bare Si0.5Ge0.5(100), with buckled dimers (p(2×2)), recoil ejection of Si from the surface, kick 50° from the outward normal at a random open azimuth to the Si atom, which has 3 Si-Ge bonds to the surface and lies 0.88 Å below the highest atom, 1.22 nm² cell at 0 K, one trajectory after a recoil of 7.029 eV by r2SCAN molecular dynamics => magnetic moment from the spin density inside the Si's atomic spheres at a simulation time of 115.31 fs 0.55 μB, magnetic moment from the spin density inside the Si's atomic spheres at a simulation time of 148.07 fs 0.56 μB
gaseous GeCl3(OH), name: trichloro(hydroxy)germane by ωB97X-D3(BJ) => ZPE correction 0.496 eV, lowest harmonic vibrational wavenumber 108 cm^-1, max. harmonic vib. freq. 3880 cm^-1
LaRh₃Si₂ [P6/mmm] by RPBE (remark: the lattice has imaginary phonons at 295 K in one or more functionals) => lattice parameter a 5.6772 Å, cell parameter along the c axis 3.6887 Å
isolated Ru(ads) on biaxially strained Cu(111) (ε = −3%, compressive) by transition-state theory on r2SCAN+rVV10 (remark: not checked against measurements; only a scale, as the barrier is under 3 kT) => hopping rate per path in the easiest direction at 25 °C 9.4e+11 s⁻¹, hopping rate per path in the easiest direction at 100 °C 1e+12 s⁻¹, hopping rate per path in the easiest direction at 250 °C 1.2e+12 s⁻¹, hopping rate per path in the easiest direction at 400 °C 1.2e+12 s⁻¹
2×1 reconstruction of the clean Ge(001) surface, reaction AsH3(g) → AsH2* + H* (dissociative adsorption) at the two atoms of one dimer (bare Ge and bare Ge), 2.56 nm² cell by transition-state theory on r2SCAN+rVV10 (remark: this method missed its lab check on barriers) => log10 of the rate in s⁻¹ per unoccupied site for gas-phase reactant at 1 Torr crossing the barrier at 300 °C 3.1, log10 of the rate in s⁻¹ per unoccupied site for gas-phase reactant at 1 Torr crossing the barrier at 400 °C 3.0, log10 of the rate in s⁻¹ per unoccupied site for gas-phase reactant at 1 Torr crossing the barrier at 500 °C 2.9, log10 of the rate constant in s⁻¹ from the adsorbed state at 300 °C 6.9, log10 of the rate constant in s⁻¹ from the adsorbed state at 400 °C 7.7, log10 of the rate constant in s⁻¹ from the adsorbed state at 500 °C 8.3
amorphous phase of In-Ga-Zn-O with 2:1:3 cation stoichiometry, O atom (neighbours Zn at 1.88 Å (which has 4 O), Zn at 1.93 Å (3 O), In at 2.13 Å (6 O); 2.49 Å from the defect) at interstitial H (charge 0; as H on metal; nearest metals Zn at 1.6 Å, Zn at 1.7 Å, Zn at 1.9 Å, Zn at 3.2 Å and Zn at 3.2 Å) by DFT-r2SCAN (remark: a learned potential made the glass; the structure isn't a minimum in HSE06; this form is never the stable one in HSE06) => ¹⁷O isotropic hfcc -26.2 MHz, ¹⁷O hyperfine coupling A_xx (smallest-magnitude principal value) -10.0 MHz, intermediate-magnitude principal value of the ¹⁷O hyperfine tensor -10.4 MHz, ¹⁷O HFC tensor principal value of greatest magnitude -58.1 MHz
reduced-density amorphous InGaZnO₄ (ρ = 5.53 g cm⁻³), Ga atom (bonded to 4 O; 2.51 Å from the defect) at interstitial H (charge +1; as a hydroxyl; nearest metals Zn at 2.4 Å, Ga at 2.5 Å, Ga at 2.5 Å, In at 2.6 Å and In at 3.0 Å) by HSE06 on r2SCAN geometries (remark: such values missed their lab check; a learned potential made the glass) => ⁷¹Ga QCC (C_Q) -28.3 MHz
gaseous SnH2(NHMe2), name: (dimethylamine)dihydridotin by binary-encounter-Bethe (BEB) theory on Hartree-Fock orbitals with an ωB97M-V threshold (remark: not checked against measurements) => maximum total EI cross section 13.3 Å², electron energy at the peak of the ionisation cross section 62 eV
gas-phase reaction Ti(NMe2)3(OSiMe3) → Ti(NMe2)3 + OSiMe3 by r2SCAN-D4//PBE0-D3(BJ) (remark: not checked against measurements) => enthalpy of bond dissociation at 298 K 515.0 kJ mol⁻¹
m-hafnium oxide, interstitial Ir atom (Irᵢ), in its lowest form at each charge by DFT-HSE06 (remark: not checked against measurements) => V_rel (q = -1, E_F = VBM) 10.3 Å3, relaxation volume in charge state -1 with the Fermi level at the conduction band minimum 10.2 Å3, formation energy shift per percent of tensile biaxial (001) strain, q = -1, at E_F = E_V -243 meV/%, formation energy strain slope, uniaxial tension ∥ [100], q = -1, E_F − E_VBM = 0 -70 meV/%
gaseous ZnEt(OSiH3), name: ethyl(siloxo)zinc by ωB97M-V without VV10//ωB97X-D3(BJ) => μ_tot 2.58 D
one Rh atom on defect-free freestanding single-layer 1H-MoSe₂ by r2SCAN+rVV10 (remark: this method missed its lab check) => binding energy at the most stable site, relative to the free atom (positive = bound) 2.70 eV, transition-state energy for penetration relative to the free atom -0.71 eV, energy change on moving one Rh atom from the bulk to its most stable site 3.09 eV, saddle-point energy for Rh permeation through the sheet, relative to bulk Rh 5.08 eV
GaN (hexagonal, P63mc) with 6.25% Ge occupancy on the N site (2.7×10²¹ cm⁻³), periodic array of neutral dopants, at the undoped r2SCAN lattice, no spin-orbit coupling by DFT-r2SCAN (remark: not checked against measurements; the valence band edge is ill-defined) => calculated mean energy of the third-lowest minority-spin impurity band in the gap (above the valence band edge) 1.65 eV, calculated bottom of the third-lowest minority-spin impurity band in the gap (above the valence band edge) 0.88 eV, calculated top of the third-lowest minority-spin impurity band in the gap (above the valence band edge) 2.24 eV, filling of the third-lowest minority-spin impurity band in the gap 39 %, share on Ge of the third-lowest minority-spin impurity band in the gap 33 %, share on Ge's neighbors of the third-lowest minority-spin impurity band in the gap 30 %
Si₄₀C₄₄H₆₀ model of a-SiC:H at 42 at% H, reaction Si-C + H2 → Si-H + H-C of one molecule with one Si-C bond, at one 1.89 Å bond picked as typical, with the attacked Si bonded to 4 C, and the leaving C to 2 H and 2 Si at angles of 105°, 107° and 115° to the bond by PBE0-D3(BJ) on r2SCAN+rVV10 geometries (remark: the glass is a bond-switching model; the highest of 2 saddles) => calculated E_g(Γ) at the transition state 4.19 eV
P-for-Ti substitution in amorphous TiN, mean over sites by PBEsol on r2SCAN geometries (remark: not checked against measurements; a learned potential made the glass) => ΔE_sub, reference: bulk P, bulk Ti 3.75 eV
gas-phase dissociative ionization e⁻ + AlH2Me → AlHMe⁺ + H + 2 e⁻ by B2GP-PLYP-D3(BJ)//ωB97X-D3(BJ) (remark: not checked against measurements) => 0 K thermochemical threshold energy 10.08 eV
β-Si3N4 [P63/m], Au on Si's site, net spin 1 μB at charge 0 and 0 μB at charge -1 by DFT-HSE06 (remark: the spin is unsure; such energies were too low in their lab check) => E_em for electron capture at q = 0 (vertical, if radiative) 3.88 eV, vertical optical ionization energy, electron to the conduction band, initial charge state -1 5.10 eV, vertical photoluminescence energy for hole capture at charge -1 0.67 eV, vertical photoionization energy for hole emission from charge state 0 1.89 eV
gaseous Mo(PMe3)2, name: bis(trimethylphosphine)molybdenum by r2SCAN-D4//ωB97X-D3(BJ) (remark: not checked against measurements) => first vertical ionization energy 3.77 eV, IE_ad 3.70 eV
aqueous cleavage of the Si-N bond of Si(NH2)3-NH2 (a cluster model of silicon nitride) by H2O2 (keeping its O-O bond), 3 further explicit waters, etchant at 1 mol/L, associative path by LC-ωPBE-D3(BJ)/SMD//B3LYP-D4 (remark: this method missed its lab check; ωB97M-V's Si-N barriers are far below those from measured etch rates) => activation free energy at 25 °C (largest rise from the reactants or any earlier minimum) 50.7 kJ mol⁻¹, lg(k/s⁻¹) per bond from Eyring theory at 25 °C and c(etchant) = 1 mol/L 3.9
zinc oxide [P6₃mc], wurtzite structure, in shear on (10-11) along [-12-10], other stresses relaxed by DFT-r2SCAN => separation of the zinc–oxygen neighbours most extended by the load when sheared to 29.8% strain 2.013 Å, separation of the zinc–oxygen neighbours most extended by the load when sheared to 31.5% strain 2.033 Å
diniobium nitride [P3̄1m], Cu-for-N substitution (Cu(N)), the lowest of the inequivalent sites, rich limits set by the pure elements or spontaneous vacancies, ignoring other compounds by RPBE on r2SCAN geometries (remark: not checked against measurements) => solution energy of Cu under Nb-rich conditions, relative to bulk Cu 3.04 eV, solution energy of Cu under N-rich conditions, relative to bulk Cu 5.47 eV
H substituting for S in free-standing monolayer 1T-HfS₂ by DFT-HSE06 (remark: a shallow level, mostly set by the cell's size; depends on the cell's size; such values missed their lab check) => (+/0) donor level above the valence band 1.91 eV, donor ionization energy (+/0) 0.27 eV, (+1/0) charge transition level relative to the vacuum level -5.15 eV
PFO adsorbed on Ru(0001) by r2SCAN+rVV10//rev-vdW-DF2 (remark: the same calculation in rev-vdW-DF2 missed its lab check) => energy of formation from H₂O(g), PH₃(g), HF(g) and H₂(g) -2.91 eV
pristine W(110), reaction Mo(cht)(CO)3 → Mo(cht)(CO)2* + CO* (Mo(cht)(CO)3 = tricarbonyl(cycloheptatriene)molybdenum) at a full inhibitor layer of bis(dimethylamino)dimethylsilane (bound by SiMe2(NMe2)2 → SiC4H12N* + C2H6N*; 1.3 per nm²), 1.48 nm² cell, gas at 10 Pa by transition-state theory on rev-vdW-DF2//r2SCAN+rVV10 (remark: not checked against measurements; a spectator ligand has slipped on or left its metal; from a constrained structure, not a true saddle; the inhibitors move aside, over an unknown barrier; the rate leaves out the wait in a deeper state, so may be far too fast; the top may be a constrained point on the way into the layer; with estimated vibrations) => decadic logarithm of the reverse reaction rate constant, k in s⁻¹, at 250 °C -20.5
gaseous ZnMe(SiMe3), name: methyl(trimethylsilyl)zinc by ωB97X-D3(BJ) => central atom–ligand distance d(Zn–C) 1.959 Å, internuclear separation R(Zn–Si) 2.374 Å, angle C-Zn-Si 180 °
aqueous germanium–germanium bond oxidation in the GeH₂(GeH₃)–GeH₃ cluster model of Ge with HO₂⁻ as the oxidant, 3 further explicit waters, etchant at 1 mol/L, one-step oxidation by ωB97M-V/C-PCM//B3LYP-D4 (remark: this method missed its lab check) => ΔG of the reactant complex vs. separated reactants (25 °C) 28.5 kJ mol⁻¹, G(product complex) − G(separated reactants) at 25 °C -318.1 kJ mol⁻¹
aqueous-phase scission of the tin–oxygen bond in Sn(OH)₃-OSn(OH)₃ (a molecular model for SnO₂) by HBr, 3 further explicit waters, etchant at 1 mol/L, its parts already together, a path on which the metal first binds the new group by LC-ωPBE-D3(BJ)/SMD//B3LYP-D4 (remark: this method missed its lab check; the metal has fewer neighbors than in many solids, so may react far more easily than its film; the metal may hold too few waters; ωB97M-V's barriers on metals are below measured ones; forms with a further bridge, which can be much lower, were left out) => activation free energy at 25 °C (largest rise from the reactants or any earlier minimum) 50.2 kJ mol⁻¹, per-bond log10 TST rate (rate in s⁻¹) for 1 M preassociated etchant at T = 25 °C 4.0
clean GaAs(001)-β2(2×4), reaction PH2C(CH3)3(g) → PHC(CH3)3* + H* (dissociative adsorption; PHC(CH3)3 goes to the Ga atom and H to the As atom) at a threefold atom at the trench's edge and the dimer atom that it bears (bare Ga and bare As), 2.55 nm² cell by rev-vdW-DF2//r2SCAN+rVV10 (remark: not checked against measurements) => adsorption energy of the reactant before it reacts (negative values mean binding) -1.14 eV, ΔE_rxn from the separated reactants to the product -0.49 eV
a Si dangling bond (backed by two Si and one O) with added CH3 near the interface of HfO2/SiO2 on Si(001), 0.6 Å into the Si from interface 1, the upper (001) face of Si against SiO2 by DFT-HSE06 (remark: one site in one model; the site was built around H, so may be tight; a lower structure may be missing; not checked against measurements) => E_bind (>0 = bound) relative to free CH₃•, charge 0 before and after 2.74 eV, binding energy (positive if bound) relative to a free CH3 radical (Fermi level at the VBM of Si) 2.34 eV, binding energy (positive if bound) relative to a free CH3 radical (Fermi level at mid-gap of Si) 2.74 eV, binding energy (positive if bound) relative to a free CH3 radical (Fermi level at the CBM of Si) 2.74 eV
CuAu-ordered Ga₀.₅Al₀.₅As, Zr-for-Ga substitution (Zr(Ga)), an ordered alloy, with the pure elements as reservoirs by DFT-HSE06 (remark: a hybrid suits this metal reservoir poorly; not checked against measurements) => defect formation energy at mid-gap 0.59 eV, preferred defect charge q with the electron chemical potential at mid-gap 1 e, defect formation energy of the +1 charge state for E_F at the valence band edge -0.34 eV, defect formation energy of the 0 charge state for E_F at the valence band edge 0.87 eV
W-doped Σ11(113)[11̄0] symmetric tilt grain boundary in bcc Mo, substituting for Mo, 3.04 solute atoms per nm² by LAK + Landauer transport (remark: the same calculation in r2SCAN missed its lab check on pure metals' clean boundaries; the solute hardly binds there; the solute's site lies off the boundary plane; may not be converged) => ΔRA relative to the clean boundary 0.020 fΩ m², RA product 0.930 fΩ m², electron reflection coefficient R (mean) 52.2 %, Landauer–Büttiker conductance per unit area 0.5615 ×10¹⁵ S/m²
the reaction HCl* → Cl* + H* on Si-terminated tetragonal MoSi2(112) precovered with 3.2 CH per nm², 1.24 nm² cell by RPBE//rev-vdW-DF2 => activation energy from the adsorbed reactant 0.07 eV, reverse reaction barrier with respect to separately adsorbed products 2.13 eV, change in transition-state energy from the clean surface, with both energies relative to the gas -0.21 eV